First-principles data

Formula	Case	Theory	Remark	Zinc-67 quadrupolar coupling C_Q [MHz]	EFG asymmetry parameter η
amorphous InGaZnO4 of low density (5.53 g/cm³)	Zn atom (neighbours O at 1.92, 1.96 and 2.15 Å; H at 1.61 Å; nearest metal Zn at 2.83 Å; 1.61 Å from the defect) at interstitial H (charge -1; as H on metal; nearest metals Zn at 1.6 Å, Zn at 1.7 Å, Zn at 2.9 Å, Zn at 3.1 Å and In at 3.3 Å)	HSE06 on r2SCAN geometries	such values missed their lab check; a learned potential made the glass; usually not the lowest form at this charge	25.7	0.55